Compound  Space group  Case  Method  Remark  Result
diamond cubic Si  Fd-3m  S on Si's site next to interstitial H, charge 0, spin 1/2, about C3v symmetry, nucleus: Si with 4 Si at 2.35 to 2.37 Å, 3.81 Å from the atom with the most spin, mean of 6 alike  PBEsol on HSE06 geometries  the cell is far too small for this state; the isotropic part lacks core polarization  isotropic part of the ²⁹Si hyperfine tensor -20.2 MHz; b(²⁹Si) (A∥ = a + 2b) -0.84 MHz
O interstitial near the SiO2/4H-SiC(11-20) interface  -  0.4 Å deep in a-SiO2 from interface 2, 1 C + 2 Si bonded in charge state 0, 2 Si bonded in charge state -2  DFT (r2SCAN)  one site in one model; its rebonding leaves an atom further out short of a bond; its depth differs with its charge; the same calculation in HSE06 missed its lab check  Fermi level above the 4H-SiC VBM at which charge states 0 and -1 have equal formation energy 1.20 eV; Fermi level above the 4H-SiC VBM at which charge states -1 and -2 have equal formation energy 1.59 eV
amorphous TeO2  -  reaction Te-O + NH3 → Te-NH2 + H-O of one molecule with one Te-O bond, at one 1.84 Å bond picked for a low transition state, with the attacked Te bonded to 4 O, and the leaving O to 1 Te  PBE0-D3(BJ) on r2SCAN+rVV10 geometries  a learned potential made the glass  theoretical supercell bandgap at the Γ point prior to insertion of the molecule 4.68 eV; theoretical Eg(Γ) of the cell in the reactant complex 4.53 eV
sapphire (Al2O3)  -  Y-Zn pair (Y_Al–Zn_Al), charge +2, spin 3/2, about C1 symmetry, nucleus: O with 2 Al at 1.89 to 1.90 Å, 1 Zn at 2.05 Å and 1 Y at 2.12 Å, 2.61 Å from the atom with the most spin  hybrid DFT (HSE06)  the ground state is unsure; the sign means little, as η is near 1  oxygen-17 quadrupole coupling constant (QCC) 3.42 MHz; asymmetry parameter of the electric-field-gradient (EFG) tensor 0.96
polar orthorhombic (Pca21) Hf0.75Zr0.25O2 with Ga on 6.25% of the cation sites and compensating vacancies on 1.56% of the O sites  -  stress-free, one quasi-random Hf23Zr7Ga2O63 cell, uniform polarization reversal with the polar and spacer layers swapping roles  r2SCAN+rVV10  not checked against measurements  energy of the switched state referenced to the as-built state, dopants staying on the same sites 20.3 meV per formula unit; c-axis spontaneous polarization, half the polarization change on switching 45.8 μC/cm2
nitrogen substituting for oxygen in amorphous gallium zinc oxide with Ga:Zn = 5:1  -  O site originally coordinated by two Ga at 1.81 and 1.92 Å and one Zn at 2.02 Å  DD-PBE0  a learned potential made the glass; not checked against measurements, and a related check on crystals missed; one site in one model  transition level ε(+1/−1) measured down from the CBM 2.11 eV; transition level ε(+1/−1) measured from the VBM 2.60 eV
an extra Co atom in amorphous SiO2 of ordinary density, built by bond switching  -  charge +2, mean over cells' lowest sites  DFT (r2SCAN)  this method missed its lab check; the glass is a bond-switching model  minimum interatomic distance to Co 2.00 Å
HfO2 with an interfacial layer of SiO2 on Si0.75Ge0.25(001) strained to match silicon  -  Si atom (bonded to 1 H at 1.47 Å, 2 Si at 2.31 to 2.33 Å and 1 Ge at 2.39 Å; bonded to the added H; 1.5 Å into the Si0.75Ge0.25 from the Si0.75Ge0.25/SiO2 interface at the channel's upper face) at a Si vacancy with added 4 H (charge 0; 3.0 Å into the Si0.75Ge0.25 from the Si0.75Ge0.25/SiO2 interface at the channel's upper face) in a stack  HSE06 ΔSCF  atoms' shifts narrowly missed their lab check; one small model of the interface; the alloy is an ordered stand-in; the frozen core made Si's shifts 12% too large in test molecules  ΔBE (Si 2p, same atom, with defect minus without) -0.03 eV
amorphous Si3N4 with 4.3 NH2 and 4.3 NH per nm²  -  etch step (*N)2SiF2 + HF(g) + H2O(g) → (*N)SiF3 + *NH + H2O(g) (HF breaking the Si-N back bond, with H2O as the proton's relay; once the site has reacted with 1 HF), at the Si that starts bonded to F at 1.59, F at 1.60, N at 1.71 and N at 1.73 Å, whose 1.71 Å bond breaks, 1.16 nm² cell  RPBE//r2SCAN+rVV10  not checked against measurements; a proton is already shared or passed in the adsorbed state; one patch of a glass that a learned potential made; one site of one small amorphous model; the surface is metastable, as it has a lower form  total adsorption energy of the two co-adsorbed reactants (negative for exothermic adsorption) -0.55 eV
m-HfO2  -  Lu-Ti pair (Lu_Hf–Ti_Hf), charge +2, spin 3/2, about C1 symmetry, nucleus: Lu with 7 O at 2.14 to 2.29 Å, part of the defect, 3.89 Å from the atom with the most spin  DD-PBE0 on HSE06 geometries  -  Voronoi spin population of the atom -0.004 electrons
interstitial H in amorphous In-Sn-Zn-O with an In:Sn:Zn atomic ratio of 4:1:1  -  charge state -1, H forms a hydroxyl on an O with one Zn (1.98 Å) and two In neighbours (2.15, 2.28 Å), nearest other O 1.62 Å from H  DFT (r2SCAN)  a learned potential made the glass; this method's wavenumbers just missed their lab check  O-H stretching vibration wavenumber without anharmonic correction 3332 cm^-1; length of the O–H bond 0.984 Å; net Bader charge of H 0.60 e
SiH4(ads) → SiH3(ads) + H(ads) on Mo3Si(110) (Si termination, Si precoverage 17.7 nm⁻²)  -  supercell area of 1.35 nm²  RPBE//rev-vdW-DF2  not checked against measurements; the surface itself rearranges; the layer rearranges into a lower form than its reference; the search may have missed a lower arrangement of the layer  surface reaction energy ΔE, each adsorbate in its own cell -0.65 eV
reaction Al(N(CH3)2)* → Al* + N(CH3)2* on Al/Rh-terminated RhAl(110) precovered with 4.0 Cl per nm²  -  supercell area of 1.01 nm²  optB88-vdW//rev-vdW-DF2  this method puts whole depositions too far uphill; the layer rearranges into a higher form than its reference, and a lower one may exist; an adsorbed state may be short-lived  surface reaction energy ΔE, each adsorbate in its own cell 1.27 eV
unsupported 6-cation-layer (100) slab cleaved from ferroelectric o-Hf0.5Zr0.5O2 (Pca21)  -  polar axis c, Hf and Zr in alternate planes, 1×2 cell, bare, doped with 1 La for Hf and 1 F for O per 51 Å² cell, dopants in the outermost cation layer at the face with the lower vacuum level before doping  one-shot HSE06 on r2SCAN+rVV10 orbitals and geometries  not checked against measurements; the doped film is only metastable  solution energy of La taking up hexagonal La2O3 and HF and giving off monoclinic HfO2 and H2O -2.426 eV per La
H2* → 2 H* over dmpd-covered Ru(10-15) at a dmpd density of 1.8 nm⁻²  -  1.69 nm² cell, dmpd: 2,4-dimethylpentadienyl  rev-vdW-DF2  this method missed its lab check on clean surfaces' barriers  ETS − E(separately adsorbed products) 0.76 eV
solid Ti(C15H39N4Si3)(Me) (C15H39N4Si3 has SMILES C[Si](C)(C)[N-]CCN(CC[N-][Si](C)(C)C)CC[N-][Si](C)(C)C)  -  molecular crystal, space group Pbca, 8 formula units per primitive cell, hypothetical packing copied from the Zr analogue  r2SCAN-D4//rev-vdW-DF2  the same calculation in rev-vdW-DF2 missed its lab check on differences between like compounds  static-lattice sublimation energy 106.2 kJ mol⁻¹; ΔH_subl at 298 K (est., static energy less 2RT) 101.2 kJ mol⁻¹; D4 London dispersion contribution to the sublimation energy (no vibrations) 79.7 kJ mol⁻¹